- MgIrP [P21/c], Fe substituting for Ir, 1 in 8: PBEsol substitution energy 0.56 eV
- tetragonal Ti₂RhPtCuAgAl₂ [I4̄]: r2SCAN+SOC volume per atom 14.7 Å3/atom
- monoclinic Ti₄CuSi₄ [C2/m]: MACE-MPA-0 (machine-learned potential) formation enthalpy -0.66 eV atom⁻¹
- cubic Rh₇Sn [Fm3̄m]: HSE12s electronic DOS in a window of about ±0.4 eV centered on the Fermi energy 0.723 states/eV per atom